DFT results

## dolomite-type BaB2TiO6 (R-3, No. 148), Sb incorporated on the Ti sublattice, 1 out of 4
GGA-PBEsol results
calculated widest gap near the Fermi level: 1.922 eV
calculated gap between filled and empty levels: 0.052 eV

## trigonal MoSnSi (P3212, No. 153)
GGA-PBE results
calculated gap between filled and empty levels: 0.170 eV

## rhombohedral ordered AlP0.5As0.5 (R3m, No. 160), Se incorporated on the As sublattice, 1 out of 13
GGA-PBEsol results
lattice constant a: 3.938 Å
lattice constant c: 19.34 Å
mean distance from the doped site to its 4 nearest neighbours: 2.524 Å
change in volume per atom: -0.280 %

## trigonal Hg3S2Te(11-20) surface (P3m1, No. 156), 6.6 Å thick film
GGA-PBE results
surface energy: 0.1 J/m²